Simulation summary

* Zr4TiZn [P4/mmm]: MACE-MPA-0 (machine-learned potential) (remark: doubtful: it relaxed to a cell whose proportions differ from the given one's by over 8%) cell volume per atom 20.8 A^3/atom
* Hf5MoRu4 [P4/mmm]: PET-OMAD-S (machine-learned potential) cell volume per atom 16.7 A^3/atom
* orthorhombic Na3KOBr2 [Immm]: MACE-MPA-0 (machine-learned potential) cell volume per atom 25.7 A^3/atom
* orthorhombic Ag3Pt2ScHf2 [Amm2]: PBEsol cell volume per atom 18.4 A^3/atom